Calculated properties

compound, symmetry, method, remark, hole mass (harmonic mean over directions) [m_e]
Si2CN4, #41, DFT (PBEsol), doubtful, 1.953